Simulation summary

Compound; Space group; Case; Functional; E_form [eV/atom]
Mg2ZrCr; C2/m; -; r2SCAN meta-GGA; 0.2
Li6O2(O2); P3m1; -; r2SCAN meta-GGA; -1.7
ZrCu3; C2/m, no. 12; no spin; r2SCAN meta-GGA; -0.1
CuGa3O6; Pna2_1, no. 33; -; r2SCAN meta-GGA; -1.7
Ag22Cd14Zn8S9; P-4m2; -; r2SCAN+rVV10; -0.3
ordered Mg0.5Zn0.5Te; Pna2_1, no. 33; -; HSE06 hybrid DFT; -0.8
Li12AgTi5Si6O29; P4mm, no. 99; -; HSE06 hybrid DFT; -2.7
PbHg2Se2; C2/m, no. 12; -; r2SCAN+rVV10; -0.3
Pt2SnVSe6; P6_3/mcm, no. 193; -; r2SCAN+rVV10; -0.4
VWCr2; Cmme, no. 67; -; r2SCAN meta-GGA; 0.0
NiCuSi2; Cmcm, no. 63; -; r2SCAN meta-GGA; -0.3
La2Ni2Se5; C2, no. 5; -; r2SCAN+rVV10; -1.4